{"formula": "aqueous-phase hydrolysis of the Si-N linkage by H₃O⁺ in the SiF₃-NHCH₃ cluster representing SiCN", "case": "extra explicit waters: 3, etchant: 1 M, mechanism: associative", "xc": "LC-ωPBE-D3(BJ)/SMD//B3LYP-D4", "remark": "this method missed its lab check; probably too high, as the hydronium must stay beside the bond; ωB97M-V's Si-N barriers are far below those from measured etch rates", "overall free-energy barrier ΔG‡ (25 °C, largest climb from the reactants or any earlier minimum, even an off-pathway one) [kJ mol⁻¹]": 70.6, "common logarithm of the transition-state theory (TST) rate per bond per second in 1 molar etchant at 25 °C": 0.4}
{"formula": "gas-phase ion-pair formation e⁻ + Hf(OMe)4(PMe3) → Hf(OMe)3(PMe3)⁺ + OCH3⁻ + e⁻", "xc": "ωB97M-V//ωB97X-D3(BJ)", "remark": "not checked against measurements", "thermodynamic threshold (T = 0 K) [eV]": 7.45}
{"formula": "an N dangling bond (backed by three Ga) with added F near the interface of SiO2 on the polar faces of Al0.25Ga0.75N", "case": "1.1 Å into the Al0.25Ga0.75N from interface 2, the N face, (000-1), of Al0.25Ga0.75N against SiO2", "xc": "HSE06 hybrid DFT", "remark": "one site in one model; the site was built around H, so may be tight; a lower structure may be missing; the passivant doesn't stay bonded at the defect; the defect moves or rebonds away from this site; not checked against measurements", "E_bind(F) w.r.t. F_i 4.8 Å into Al₀.₂₅Ga₀.₇₅N, positive if bound, EF at CBM(Al₀.₂₅Ga₀.₇₅N) [eV]": -0.07}
{"formula": "the reaction MoO2I2* → MoO2I* + I* on Mo(110) precovered with 14.3 Al per nm²", "case": "1.12 nm² cell", "xc": "rev-vdW-DF2", "d(Mo–I) at the transition state for the bond being cleaved [angstrom]": 5.03, "ν_imag of the transition state (magnitude, slab frozen) [cm-1]": 22, "Bader charge on the adsorbate in the transition state (net) [e]": -3.97, "E_ZPE(TS) − E_ZPE(IS) [eV]": 0.01}
{"formula": "amorphous gallium zinc oxide with an atomic Ga:Zn ratio of 5:1", "case": "O atom (bonded to 2 Ga and 1 Zn; 2.07 Å from the defect) at an O vacancy (charge +2; the missing O was bonded to 3 Ga; nearest metals Ga at 1.5 Å, Ga at 2.0 Å, Ga at 2.8 Å, Ga at 3.0 Å and Ga at 3.4 Å)", "xc": "r2SCAN meta-GGA", "remark": "such values missed their lab check; a learned potential made the glass", "¹⁷O quadrupole coupling constant (C_Q) [MHz]": 6.33, "asymmetry ηQ of the quadrupole coupling tensor": 0.36}
{"formula": "elementary step SiH₄* → SiH₃* + H* on NiSi(111) (Ni/Si termination, Cl precoverage 6.9 nm⁻²)", "case": "supercell area of 1.16 nm²", "xc": "harmonic transition-state theory on rev-vdW-DF2", "remark": "this method missed its lab check on clean surfaces' barriers", "log10 of the forward rate constant in s⁻¹ at 200 °C": 9.0, "log10 of the forward rate constant in s⁻¹ at 300 °C": 9.6, "log10 of the forward rate constant in s⁻¹ at 400 °C": 10.1}
{"formula": "an SnS-type monolayer of SnSiSSe (Si and Se above, Sn and S below)", "case": "in a form with the cell's two metals shifted opposite ways, on the polar form's lattice", "xc": "r2SCAN meta-GGA", "remark": "not checked against measurements; the gap closes away from the polar form, so it's sensitive to the k-mesh", "E_tot w.r.t. the polar form [meV per 4-atom cell]": 245.15}
{"formula": "stepped Rh(100) surface with a single Sb adatom at a close-packed step", "xc": "transition-state theory on r2SCAN+rVV10 with PBEsol's prefactor", "remark": "this method missed its lab check on barriers; the program warned about an electronic state; the slab's magnetism may be an artefact", "step-edge diffusion hop rate per path along the lower side of the step at 25 °C [s⁻¹]": 65, "step-edge diffusion hop rate per path along the lower side of the step at 100 °C [s⁻¹]": 9200, "step-edge diffusion hop rate per path along the lower side of the step at 250 °C [s⁻¹]": 2.6e+06, "step-edge diffusion hop rate per path along the lower side of the step at 400 °C [s⁻¹]": 5.8e+07}
{"formula": "(Y, P) co-doped monoclinic HfO₂ (P21/c) with 6.25% Y and 6.25% P on the cation sites", "case": "zero external stress, random alloy modelled by one Hf₂₈Y₂P₂O₆₄ SQS", "xc": "r2SCAN meta-GGA", "remark": "not checked against measurements", "pseudocubic short-axis length [angstrom]": 5.158, "intermediate axis length of the pseudocubic unit cell [angstrom]": 5.166, "long-axis lattice parameter of the pseudocubic cell [angstrom]": 5.368}
{"formula": "GaN (space group P63mc) with 1.39% Y occupancy of the Ga sites (6.1×10²⁰ Y atoms per cm³)", "case": "neutral dopants in a periodic supercell, undoped r2SCAN lattice parameters", "xc": "r2SCAN meta-GGA", "remark": "not checked against measurements", "mean lattice strain Δa/a on cell relaxation [%]": 0.229, "(c − c₀)/c₀ expected on cell optimisation [%]": 0.156, "relative change in lattice parameter perpendicular to c at zero stress [%]": 0.265, "relative change in lattice parameter per unit dopant concentration [Å3]": 3.75, "calculated ΔEg from dopant-induced strain only [eV]": -0.042}
{"formula": "GaAlAs2 (P-4m2) with Zn on 12.5% of the Ga sites (1.4×10²¹ cm⁻³)", "case": "ordered alloy, periodic array of neutral dopants, at the undoped r2SCAN lattice, no spin-orbit coupling", "xc": "r2SCAN meta-GGA", "remark": "not checked against measurements", "Fermi level depth below the valence band maximum (undoped host, rigid-band approximation, same hole concentration) [eV]": 0.287, "Fermi-level density of states N(EF) for the same number of holes in rigid host bands [per eV per cm³]": 7.6e+21}
{"formula": "MgZnO₂ (space group 26, Pmc2₁) with an Ce concentration of 6.6×10²⁰ cm⁻³ on Zn sites (3.12% of them)", "case": "long-range-ordered alloy, regularly spaced neutral dopants, constrained to the pristine r2SCAN cell, no SO coupling", "xc": "LAK on r2SCAN geometries", "remark": "not checked against measurements", "host-core-aligned shift of the valence band maximum (VBM) with doping [eV]": -0.019, "Bloch spectral weight of the VB edge [%]": 94, "cerium character of the valence band edge [%]": 0.0, "VB edge exchange splitting (minority spin minus majority spin) [eV]": 0.000, "ΔEC on doping (host-core aligned) [eV]": 0.010, "spectral weight retained by the conduction band edge [%]": 92}
{"formula": "Ge(111) with a monolayer of H (one on each outermost Ge atom)", "case": "etch step (*Ge)2GeF2 + HCl(g) → (*Ge)GeClF2 + *GeH (HCl breaking the Ge-Ge back bond; once the site has reacted with 1 HF), cell area 1.25 nm²", "xc": "transition-state theory on HSE06-D3(BJ)//r2SCAN+rVV10 with a ωB97M-V cluster correction", "remark": "r2SCAN+rVV10 missed its lab check on barriers", "log10 of the reaction rate per free site in s⁻¹ from the gas phase at 1 Torr and 25 °C": -26.0, "log10 of the reaction rate per free site in s⁻¹ from the gas phase at 1 Torr and 250 °C": -13.6, "log10 of the reaction rate per free site in s⁻¹ from the gas phase at 1 Torr and 600 °C": -6.9, "log10 k (k in s⁻¹, reaction from the adsorbed state, 25 °C)": -20.8, "log10 k (k in s⁻¹, reaction from the adsorbed state, 250 °C)": -6.7, "log10 k (k in s⁻¹, reaction from the adsorbed state, 600 °C)": 0.9}
{"formula": "N₂(ads) → 2 N(ads) on Si-terminated CoSi₂(111), Si precoverage 16.1 nm⁻²", "case": "supercell area of 1.12 nm²", "xc": "harmonic transition-state theory on r2SCAN+rVV10//rev-vdW-DF2", "remark": "the same calculation in rev-vdW-DF2 missed its lab check on clean surfaces' barriers; the surface itself rearranges; the products may have a lower form, or attract", "log10 of the reverse rate constant in s⁻¹ at 300 °C, per site at unit coverages": 2.0}
{"formula": "amorphous oxide with a metal composition of In:Ga:Zn = 1:2:1", "case": "Zn atom (bonded to 4 O; 2.57 Å from the defect) at interstitial H (charge -1; as a hydroxyl; nearest metals Ga at 2.2 Å, Zn at 2.4 Å, Zn at 2.5 Å, Ga at 2.5 Å and Zn at 2.6 Å)", "xc": "r2SCAN meta-GGA", "remark": "not checked against measurements; a learned potential made the glass; metals trap two of the electrons, and in HSE06 such forms are almost never as stable as charge +1; includes a lasting rearrangement of the glass; without the cell's charged background, about 0.2 eV higher per unit of positive charge; with the core hole its sign may differ", "initial-state Zn 1s core-level binding energy shift relative to the Zn average in the defect-free film [eV]": -0.31, "initial-state zinc 1s core-electron binding energy minus that of the same atom without the defect [eV]": -0.27}
{"formula": "gas-phase dissociation LaH(iPr)2 → La(iPr)2 + H", "xc": "ωB97M-V//ωB97X-D3(BJ)", "remark": "not checked against measurements", "dissociation energy at 0 K [eV]": 3.09}
{"formula": "interstitial O near the Al₂O₃/As-terminated In₀.₅Ga₀.₅As(001) interface", "case": "8.6 Å into the In0.5Ga0.5As from interface 1, the upper As-terminated (001) face of In0.5Ga0.5As against Al2O3, bonded to 1 As + 1 Ga at charge 0, bonded to 2 Ga + 2 In at charge -2, Fermi level at the VBM of In0.5Ga0.5As, against O2 molecules", "xc": "HISS", "remark": "one site in one model; its depth differs with its charge; not checked against measurements", "E_f (q = -2) [eV]": 1.46}
{"formula": "amorphous In-Ga oxide (In:Ga = 1:5)", "case": "O atom (neighbours Ga at 1.80 Å (which has 4 O), Ga at 1.84 Å (3 O); 3.26 Å from the defect) at an O vacancy holding one H (charge -1; as H on metal; the missing O was bonded to 1 In and 2 Ga; nearest metals Ga at 1.8 Å, In at 2.1 Å, Ga at 2.1 Å, Ga at 3.4 Å and Ga at 3.6 Å)", "xc": "r2SCAN ΔSCF", "remark": "not checked against measurements; a learned potential made the glass; metals trap two of the electrons, and in HSE06 such forms are almost never as stable as charge +1; without the cell's charged background, about 0.2 eV higher per unit of positive charge", "O 1s core-level shift (CLS) from the mean O binding energy in the pristine film [eV]": -1.38}
{"formula": "elementary step H₂O* → OH* + H* on the Ru(101̄5) surface precovered by 1.2 chd nm⁻²", "case": "1.69 nm² cell, chd: 1,3-cyclohexadiene", "xc": "optB88-vdW//rev-vdW-DF2", "remark": "the same calculation in rev-vdW-DF2 missed its lab check on clean surfaces' barriers; any barrier to entering the layer is left out", "saddle-point energy with respect to the gaseous reactant [eV]": -0.04}
{"formula": "amorphous LaAlO3", "case": "one N2 molecule, at one cell's bottleneck, centred 1.47 Å from the nearest atom of the undisturbed glass, closest contact N to O 2.46 Å", "xc": "rev-vdW-DF2 on r2SCAN+rVV10 geometries", "remark": "not checked against measurements; a learned potential made the glass; bonds of the glass change; the gas only turns or shifts at the saddle; one of the path's saddles is unconfirmed, so the barrier may be too low; a lower path may be missing", "activation energy of permeability (peak of the lowest-barrier path across the glass, gas-phase reference) [eV]": 2.81, "ETS − E_min for diffusion (TS: highest point of the easiest path through the glass, min: lowest-energy site) [eV]": 2.12}
{"formula": "Al7BN8", "sg": "Cm", "case": "Ba on B's site, an ordered alloy", "xc": "DD-RSH-CAM", "remark": "not converged with the cell's size; this method missed its lab check", "transition level ε(3+/2+) measured from the VBM [eV]": 0.54, "transition level ε(3+/2+) measured down from the CBM [eV]": 5.35, "acceptor ionization energy (0/−) [eV]": 1.44, "transition level ε(0/−) measured down from the CBM [eV]": 4.46}
{"formula": "reaction producing ScCl₂(OOH)(H₂O) plus Sc(OH)₃(H₂O) from Sc(OH)₂(OScCl₂(H₂O))(H₂O) and H₂O₂ in aqueous medium", "case": "pure water as a continuum only, non-dissociated solutes at 1 mol/L", "xc": "r2SCAN-D4/SMD//B3LYP-D4", "remark": "checked against only a few measurements", "ΔG of reaction (25 °C) [kJ mol⁻¹]": 16.9}
{"formula": "carbon", "sg": "Fd3̄m, No. 227", "case": "substitutional aluminum dopant paired with a carbon self-interstitial, charge -2, Cs symmetry, local vibrational mode: the highest of 5 found about its light atoms, mainly a stretch of C-C", "xc": "HSE06 at r2SCAN's lattice", "remark": "the defect has a further local mode, which wasn't calculated", "harmonic wavenumber [cm-1]": 1860}
{"formula": "slab model of the antipolar orthorhombic Pbca HfO₂ (100) surface (free-standing, 6 cation layers)", "case": "planes indexed using lattice constants 10.0, 5.2, 5.0 Å, after adsorption of 1 H₂O on each face of the 26 Å² cell", "xc": "HSE06 on r2SCAN+rVV10 geometries", "remark": "the same calculation in r2SCAN+rVV10 missed its lab check; the bare film is only metastable", "ΔE_ads per H₂O vs. the bare slab (exothermic if negative) [eV]": -1.826}